Simulation summary

[transition-state theory on r2SCAN+rVV10] stepped Ag(100) surface with a single W adatom at a close-packed step (remark: this method missed its lab check on barriers; the adatom is metastable, as it's lower once it enters or rearranges the surface): hop frequency per pathway along the bottom of the step at 25 °C = 270000 s⁻¹, hop frequency per pathway along the bottom of the step at 100 °C = 6.6e+06 s⁻¹, hop frequency per pathway along the bottom of the step at 250 °C = 2.5e+08 s⁻¹, hop frequency per pathway along the bottom of the step at 400 °C = 1.9e+09 s⁻¹
[optB88-vdW//r2SCAN+rVV10] clean (110) surface of tungsten, reaction SiMe3(NEt2) → SiMe3* + NEt2* (SiMe3(NEt2) = (diethylamino)trimethylsilane), in-plane cell area 1.13 nm² (remark: r2SCAN+rVV10 missed its lab check on barriers): activation energy from the adsorbed state = 0.96 eV, transition-state energy relative to the separated reactants = 0.01 eV
[rev-vdW-DF2] cyclo-CCCH2CHCHCCH2CH adsorbed on Rh(111): shortest C–Rh bond length between adsorbate and surface = 1.98 angstrom, maximum C-C bond length within the adsorbate = 1.54 angstrom
[r2SCAN+rVV10] substrate-free HfO2 film 6 cation layers thick, cut parallel to the (001) plane of the monoclinic P21/c crystal, HF coverage of 1 per 26 Å² on each side (remark: not checked against measurements; sensitive to the arrangement of H; the k-mesh can miss a band edge): E_vac − E_CBM(bulk) averaged over both faces = 3.32 eV
[r2SCAN] CaF2-type cobalt disilicide, S atom occupying a Co lattice site (remark: not checked against measurements): relaxation volume = 9.0 Å^3, slope of the defect formation energy versus biaxial strain in the (001) plane (tensile positive) = -89 meV/%, dE_f/dε (uniaxial stress ∥ [100], tensile ε > 0) = -28 meV/%
[optB88-vdW//rev-vdW-DF2] CoI adsorbed on Co(0001) (remark: the same calculation in rev-vdW-DF2 missed its lab check): E_form (ref. Co(s), HI(g), H2(g)) = -1.03 eV
[ωB97M-V//r2SCAN+rVV10] β-Si3N4(0001) surface with 6.0 NH2/nm² and 6.0 NH/nm², reaction N-H* + SiMe3(OMe) → N-SiMe3* + MeOH (first ligand exchange), in-plane supercell area 1.50 nm² (remark: not checked against measurements): precursor-state adsorption energy before reaction (negative = bound) = -0.51 eV, net reaction energy including product desorption, from separated reactants to separated products = 0.15 eV, reaction energy ΔE, separated reactants → adsorbed products (before desorption) = -0.10 eV, product desorption energy = 0.25 eV
[HSE06 on r2SCAN geometries] amorphous InGaZnO_x (In/Ga/Zn molar ratio 1/1/4), O atom (bonded to 1 In and 3 Zn; 3.15 Å from the defect) at an O vacancy holding one H (charge -1; as H on metal; the missing O was bonded to 4 Zn; nearest metals Zn at 1.9 Å, Zn at 2.1 Å, Zn at 2.1 Å, Zn at 2.8 Å and Zn at 3.0 Å) (remark: such values missed their lab check; a learned potential made the glass; it may ionize in a larger cell; metals trap two of the electrons, and in HSE06 such forms are almost never as stable as charge +1; the sign means little, as η is near 1): ¹⁷O NMR quadrupolar coupling parameter C_Q = -3.77 MHz
[r2SCAN] amorphous InGaZnO4 of low density (5.24 g/cm³), O atom (bonded to 1 In, 1 Ga and 1 Zn; 3.68 Å from the defect) at interstitial H (charge +1; as a hydroxyl; nearest metals Ga at 2.3 Å, Zn at 2.6 Å, In at 2.6 Å, Zn at 3.1 Å and Zn at 3.4 Å) (remark: not checked against measurements; a learned potential made the glass; without the cell's charged background, about 0.2 eV higher per unit of positive charge; with the core hole its sign may differ): initial-state O 1s binding energy relative to the average for oxygen in the defect-free film = -0.20 eV, defect-induced initial-state shift in the O 1s binding energy of the same atom = 0.32 eV
[HSE06] cubic BAs in F-43m, F migration by the interstitial mechanism, path: the lowest for long-range travel, charge -1 (remark: a rival form or path lies close; not checked against measurements): volume of migration, defined as +∂Em/∂p = 3.4 Å^3, dE_m/dε for in-plane biaxial strain, (001) plane (ε > 0 in tension, min. over orientations) = -84 meV/%, rate of change of the diffusion barrier with equibiaxial tensile strain in the (001) plane, highest value over orientations = 27 meV/%, lowest (signed) strain coefficient of the migration energy among orientations, under uniaxial tension along [110] = -154 meV/%, maximum strain derivative of the migration barrier over orientations, uniaxial stress along [110] (tensile strain positive) = 71 meV/%
[PBE0-D4//rev-vdW-DF2] solid Mg(C5Me5)2, molecular solid crystallizing in P21/c, primitive cell containing 6 formula units (remark: the same calculation in rev-vdW-DF2 missed its lab check on differences between like compounds): electronic sublimation energy (no vibrational corrections) = 90.8 kJ/mol, heat of sublimation at 298 K (approximated as static energy − 2RT) = 85.8 kJ/mol, change in D4 dispersion energy on sublimation (static, gas minus crystal) = 106.6 kJ/mol
[PBE0-D3(BJ)] gaseous SeEtCl: dipole moment = 2.41 D, energy of the highest occupied molecular orbital = -6.50 eV, calculated HOMO-LUMO separation = 4.59 eV, zero-point vibrational energy = 176.1 kJ/mol, standard molar entropy at 298 K = 336 J/(mol K), harmonic wavenumber of the strongest infrared band = 3051 cm-1
[r2SCAN with HSE06 band edges] t-zirconium dioxide, Cu interstitial, using elemental reference phases for the atomic chemical potentials (remark: a lower state may be missing; not checked against measurements): defect formation energy E^f for a mid-gap Fermi level = 2.85 eV, favored charge state for the Fermi level at the gap center = 1 e
[B2GP-PLYP-D3(BJ)//ωB97X-D3(BJ)] gaseous Co(CO)2(NO)(NCMe), name: (acetonitrile)dicarbonyl(nitrosyl)cobalt (remark: not checked against measurements; the ion is at best metastable): adiabatic electron affinity (EA_a) = -0.44 eV, vertical photodetachment energy of the anion = 0.31 eV
[HSE06 + Boltzmann transport with a constant mean free path] TaRhSi in Pnma, r2SCAN structure, axes b < a < c (remark: the same calculation in r2SCAN missed its lab check; the mean Hall coefficient's sign depends on the scattering that is assumed): ordinary Hall coefficient for B ∥ a and ωcτ ≪ 1 at 295 K (RH < 0 for electrons) = 9.30 ×10⁻¹⁰ m³/C, ordinary RH (B ∥ b, B → 0, 295 K) = 18.1 ×10⁻¹⁰ m³/C, RH (ordinary, B → 0, B ∥ c, T = 295 K, negative if electron-like) = -9.25 ×10⁻¹⁰ m³/C, low-field ordinary Hall constant at 295 K, averaged over field directions (positive if hole-like) = 6.05 ×10⁻¹⁰ m³/C
[PBE0-D3(BJ) on r2SCAN+rVV10 geometries] non-crystalline SiCN hydrogenated to 39 at.% H (cell formula Si36N22C28H54), reaction Si-CH3 + HCl → Si-Cl + CH4 of one molecule with one Si-CH3 bond, at one 1.87 Å bond picked for a low transition state and for a low product, with the attacked Si bonded to 2 N and 2 C, and the leaving C to 3 H and 1 Si at angles of 110°, 111° and 113° to the bond (remark: the glass is a bond-switching model; the highest of 2 saddles): calculated gamma-point energy gap of the simulation cell at the TS geometry = 5.66 eV
[transition-state theory on optB88-vdW//r2SCAN+rVV10] amorphous SiO2 with 4.1 OH per nm², reaction O-H* + Hf(MeCp)2Me(OMe) → O-Hf(MeCp)2(OMe)* + CH4 (Hf(MeCp)2Me(OMe) = methoxo(methyl)bis(methylcyclopentadienyl)hafnium) at a full inhibitor layer of (dimethylamino)trimethylsilane (bound by SiMe3(NMe2) + H* → SiC3H9* + C2H7N; 2.8 per nm²), less one molecule per cell,, 1.45 nm² cell, gas at 10 Pa (remark: not checked against measurements; one patch of a glass that a learned potential made; the slab has a lower form; with estimated vibrations): lg(r_net / s⁻¹) per site, competing pathways excluded, T = 150 °C = -5.9, lg(r_net / s⁻¹) per site, competing pathways excluded, T = 250 °C = -5.4, lg(r_net / s⁻¹) per site, competing pathways excluded, T = 350 °C = -5.2
[r2SCAN-D4//PBE0-D3(BJ)] gas-phase reaction Si(CH2SiMe3)F3 → SiF3 + CH2SiMe3: BDE at 298 K = 401.2 kJ/mol
[scalar-relativistic r2SCAN] Zr + Bi system (two neutral atoms in free space), lowest of the calculated electronic states: highest occupied molecular orbital energy at a separation of 0.35 Å = -3.26 eV, highest occupied molecular orbital energy at a separation of 0.4 Å = -3.16 eV, highest occupied molecular orbital energy at a separation of 0.45 Å = -3.34 eV, highest occupied molecular orbital energy at a separation of 0.5 Å = -3.60 eV, highest occupied molecular orbital energy at a separation of 0.6 Å = -4.09 eV, highest occupied molecular orbital energy at a separation of 0.7 Å = -4.20 eV
[r2SCAN + dilute-defect thermodynamics] Al5Mo intermetallic in R-3c, antisite Al on the Mo sublattice (remark: not checked against measurements): Arrhenius formation energy at 300 °C at exact stoichiometry = 0.93 eV, apparent activation energy of defect formation at 300 °C for a 0.2 at.% Al excess = 0.00 eV, apparent activation energy of defect formation at 300 °C for a 0.2 at.% Mo excess = 3.32 eV
[PBEsol on HSE06 geometries] silicon, substitutional Ni impurity, charge -2, spin 1, about C3v symmetry, nucleus: Si with 4 Si at 2.36 Å, 5.9 Å from the atom with the most spin, mean of 6 alike: net spin within the atom's Voronoi cell = 0.028 electrons
[PBEsol on r2SCAN+rVV10 geometries] anatase TiO2 supercell of 8 formula units with 2 La substituting for Ti and 2 F for O, lowest-energy arrangement identified, zero stress, space group P-1, ideal anatase cell setting with a ≤ b (remark: not checked against measurements; the anatase cell is partly reconstructed): ⟨Z*aa⟩ of O = -2.51 e, mean Born effective charge Z*bb of O = -3.10 e, average dynamical effective charge of oxygen in the c direction = -2.92 e, ⟨Z*aa⟩ of F = -3.56 e, mean Born effective charge Z*bb of F = -0.89 e, average dynamical effective charge of fluorine in the c direction = -0.84 e
[r2SCAN+rVV10] initially clean rutile TiO2(110) with 3.5 adsorbed HF molecules per nm², reaction HF(g) → HF(surface, split or whole), 1.15 nm² slab cell (remark: not checked against measurements; a rebuilt layer, which a real surface needn't reach; sensitive to the slab's thickness): mean energy of reaction for building up this coverage from zero = -1.63 eV, mean ΔE_rxn from 2.6 nm⁻² up to this coverage = -1.55 eV
[HSE06 on r2SCAN geometries] amorphous InGaZnO_x (In/Ga/Zn molar ratio 1/3/6), O atom (bonded to 1 Ga and 2 Zn; 2.66 Å from the defect) at interstitial H (charge -1; as a hydroxyl; nearest metals Zn at 2.5 Å, Ga at 2.5 Å, In at 2.6 Å, Zn at 2.6 Å and Zn at 2.9 Å) (remark: such values missed their lab check; a learned potential made the glass; metals trap two of the electrons, and in HSE06 such forms are almost never as stable as charge +1; includes a lasting rearrangement of the glass): ¹⁷O NMR quadrupolar coupling parameter C_Q = 4.75 MHz
[ωB97X-D3(BJ)] gaseous Ir(acac)(chd)⁻, doublet, anion of: (acetylacetonato)(1,3-cyclohexadiene)iridium: zero-point energy = 6.419 eV
[HSE06 on r2SCAN geometries] amorphous Ga-Zn-O with Ga:Zn = 5:1, Zn atom (bonded to 4 O and 1 H; to 5 O without the defect; 2.11 Å from the defect) at an O vacancy holding two H (charge +2; as one H on metal and a hydroxyl; the missing O was bonded to 2 Ga and 2 Zn; nearest metals Ga at 1.8 Å, Zn at 2.2 Å, Ga at 2.3 Å, Zn at 2.5 Å and Ga at 3.2 Å) (remark: such values missed their lab check; a learned potential made the glass): ⁶⁷Zn quadrupole coupling C_Q (eQV_zz/h) = 12.7 MHz
[optB88-vdW//r2SCAN+rVV10] clean (110) surface of copper, reaction HfCl4 → HfCl3* + Cl*, in-plane cell area 1.08 nm² (remark: r2SCAN+rVV10 missed its lab check on barriers; the saddle may be that of another motion): activation energy from the adsorbed state = 0.54 eV, transition-state energy relative to the separated reactants = -1.21 eV
[harmonic transition-state theory on optB88-vdW//rev-vdW-DF2] the reaction Al(CH3CH(CH2)CH3)(acac)* → Al(CH3CH(CH2)CH3)* + acac* on Al/Ni-terminated NiAl(110), acac: acetylacetonate (remark: the same calculation in rev-vdW-DF2 missed its lab check on barriers; DFT didn't follow the whole path): base-10 logarithm of the forward reaction rate constant in s⁻¹ at 200 °C = 1.2, base-10 logarithm of the forward reaction rate constant in s⁻¹ at 300 °C = 3.1, base-10 logarithm of the forward reaction rate constant in s⁻¹ at 400 °C = 4.5, base-10 logarithm of the per-site reverse rate constant in s⁻¹ at 300 °C and unit coverages = 11.0
[r2SCAN] amorphous In-Zn oxide (In:Zn = 5:1), O atom (bonded to 4 In; 3.13 Å from the defect) at an O vacancy holding one H (charge +1; as H on metal; the missing O was bonded to 4 In and 1 Zn; nearest metals Zn at 1.9 Å, In at 2.4 Å, In at 2.6 Å, In at 2.8 Å and In at 2.8 Å) (remark: not checked against measurements; a learned potential made the glass; without the cell's charged background, about 0.2 eV higher per unit of positive charge; with the core hole its sign may differ): initial-state O 1s binding energy relative to the average for oxygen in the defect-free film = 0.57 eV, defect-induced initial-state shift in the O 1s binding energy of the same atom = 0.25 eV
[PBEsol + Boltzmann transport with electron-phonon scattering] L12 TiRh3 (remark: the same calculation in r2SCAN missed its lab check): intrinsic (phonon-limited) resistivity ρ at 295 K = 11.2 μΩ cm, electron mean free path λ at 295 K, from the ρλ product and the phonon-limited resistivity = 6.12 nm
[PBEsol on rescaled r2SCAN geometries] additional N atom in a-Ti37Al27C36, in one cell, at the most stable site, with nearby atoms Al 1.95, Ti 2.04, Ti 2.07, Ti 2.16, Ti 2.23, Ti 2.50 Å away, without zero-point energy (remark: not checked against measurements; the glass itself settled at a site, which makes this unsure; a learned potential made the glass): solution energy per atom at the most stable site relative to N2 gas = -2.55 eV
[HSE06] missing O atom near the interface of amorphous Al2O3 with amorphous InGa3Zn2O8, 2.8 Å from interface 2 in a-InGa3Zn2O8, coordinated by 3 Ga and 1 Zn, EF at the a-InGa3Zn2O8 VBM, chemical potential referenced to O2 molecules (remark: one site in one model; not checked against measurements): formation energy of the defect with charge q = +1 = 1.70 eV, formation energy of the defect with charge q = 0 = 4.11 eV